First-principles data

[HSE06 + spin-orbit coupling] ZnInAlSe4 in I-4, No. 82, conduction-band electrons: peak relaxation-time-normalized power factor at room temperature with S at least 100 μV K⁻¹ in absolute value = 1.7 ×10¹⁰ W/(m K² s), peak relaxation-time-normalized power factor at 600 K with S at least 100 μV K⁻¹ in absolute value = 4.8 ×10¹⁰ W/(m K² s), peak relaxation-time-normalized power factor at 900 K with S at least 100 μV K⁻¹ in absolute value = 15 ×10¹⁰ W/(m K² s)
[HSE06 + spin-orbit coupling] Sr2(O2)F2 in C2/m, No. 12, conduction-band electrons: peak thermoelectric power factor per relaxation time at room temperature = 16 ×10¹⁰ W/(m K² s), peak thermoelectric power factor per relaxation time at 600 K = 45 ×10¹⁰ W/(m K² s), peak thermoelectric power factor per relaxation time at 900 K = 70 ×10¹⁰ W/(m K² s)
[HSE06 + spin-orbit coupling] delafossite YCuO2 in R-3m, No. 166, valence-band holes: peak thermoelectric power factor per relaxation time at room temperature = 32 ×10¹⁰ W/(m K² s), peak thermoelectric power factor per relaxation time at 600 K = 65 ×10¹⁰ W/(m K² s)
[r2SCAN + spin-orbit coupling] CaAl2Si2 in P-3m1, electrons (remark: The undoped crystal's own electrons and holes change the coefficient by 10 μV/K or more up to 10²⁰ per cm³ at 300 K, up to 10²⁰ at 600 K and up to 10²¹ at 900 K, and the second set's often at heavier doping and lower temperature too. Those values hang on the overlap, and on giving electrons and holes the same relaxation time. r2SCAN can close a real gap. HSE06 gives these bands no gap): peak thermoelectric power factor per relaxation time at room temperature = 7.9 ×10¹⁰ W/(m K² s), peak thermoelectric power factor per relaxation time at 600 K = 28 ×10¹⁰ W/(m K² s), peak thermoelectric power factor per relaxation time at 900 K = 51 ×10¹⁰ W/(m K² s)
[r2SCAN + spin-orbit coupling] CuCd2GaS4 in Cm, No. 8, conduction-band electrons (remark: The undoped crystal's own electrons and holes change the coefficient by 10 μV/K or more up to 10¹⁸ per cm³ at 600 K and up to 10¹⁹ at 900 K, and the second set's often at heavier doping and lower temperature too. Those values hang on the gap, and on giving electrons and holes the same relaxation time. r2SCAN usually makes a gap too narrow. HSE06 gives these bands a gap of 1.13 eV): peak relaxation-time-normalized power factor at 900 K with S at least 100 μV K⁻¹ in absolute value = 8.5 ×10¹⁰ W/(m K² s)
[r2SCAN + spin-orbit coupling] ordered Sn0.25Ge0.75Te in Pmn2_1, No. 31, valence-band holes (remark: The undoped crystal's own electrons and holes change the coefficient by 10 μV/K or more up to 10¹⁸ per cm³ at 600 K and up to 10¹⁹ at 900 K, and the second set's often at heavier doping and lower temperature too. Those values hang on the gap, and on giving electrons and holes the same relaxation time. r2SCAN usually makes a gap too narrow. HSE06 gives these bands a gap of 0.64 eV): peak thermoelectric power factor per relaxation time at room temperature = 21 ×10¹⁰ W/(m K² s), peak thermoelectric power factor per relaxation time at 600 K = 62 ×10¹⁰ W/(m K² s), peak thermoelectric power factor per relaxation time at 900 K = 94 ×10¹⁰ W/(m K² s)
[r2SCAN + spin-orbit coupling] Ga3PTe3 in Cm, No. 8, conduction-band electrons (remark: The undoped crystal's own electrons and holes change the coefficient by 10 μV/K or more up to 10¹⁸ per cm³ at 300 K, up to 10¹⁹ at 600 K and up to 10²⁰ at 900 K, and the second set's often at heavier doping and lower temperature too. Those values hang on the gap, and on giving electrons and holes the same relaxation time. r2SCAN usually makes a gap too narrow. HSE06 gives these bands a gap of 0.38 eV): peak relaxation-time-normalized power factor at room temperature with S at least 100 μV K⁻¹ in absolute value = 6.9 ×10¹⁰ W/(m K² s)
[HSE06 + spin-orbit coupling] Rb3IO5 in Cmcm, electrons: peak thermoelectric power factor per relaxation time at room temperature = 3.0 ×10¹⁰ W/(m K² s), peak thermoelectric power factor per relaxation time at 600 K = 8.1 ×10¹⁰ W/(m K² s), peak thermoelectric power factor per relaxation time at 900 K = 14 ×10¹⁰ W/(m K² s)
[HSE06 + spin-orbit coupling] AgNbS3 in Cmcm, No. 63, conduction-band electrons: peak relaxation-time-normalized power factor at room temperature with S at least 100 μV K⁻¹ in absolute value = 3.1 ×10¹⁰ W/(m K² s), peak relaxation-time-normalized power factor at 600 K with S at least 100 μV K⁻¹ in absolute value = 8.7 ×10¹⁰ W/(m K² s), peak relaxation-time-normalized power factor at 900 K with S at least 100 μV K⁻¹ in absolute value = 20 ×10¹⁰ W/(m K² s)
[r2SCAN + spin-orbit coupling] zinc monoxide (ZnO) in P6_3mc, No. 186, valence-band holes (remark: The undoped crystal's own electrons and holes change the coefficient by 10 μV/K or more up to 10¹⁸ per cm³ at 900 K, and the second set's often at heavier doping and lower temperature too. Those values hang on the gap, and on giving electrons and holes the same relaxation time. r2SCAN usually makes a gap too narrow. HSE06 gives these bands a gap of 2.45 eV): peak thermoelectric power factor per relaxation time at room temperature = 14 ×10¹⁰ W/(m K² s), peak thermoelectric power factor per relaxation time at 600 K = 35 ×10¹⁰ W/(m K² s), peak thermoelectric power factor per relaxation time at 900 K = 55 ×10¹⁰ W/(m K² s)
[HSE06 + spin-orbit coupling] Cu2CdSnSe2S2 in Fmm2, No. 42, conduction-band electrons: peak relaxation-time-normalized power factor at 900 K with S at least 100 μV K⁻¹ in absolute value = 6.8 ×10¹⁰ W/(m K² s)
[HSE06 + spin-orbit coupling] ordered Ge0.1875Si0.8125 in P1, No. 1, valence-band holes: peak thermoelectric power factor per relaxation time at room temperature = 14 ×10¹⁰ W/(m K² s), peak thermoelectric power factor per relaxation time at 600 K = 36 ×10¹⁰ W/(m K² s), peak thermoelectric power factor per relaxation time at 900 K = 59 ×10¹⁰ W/(m K² s)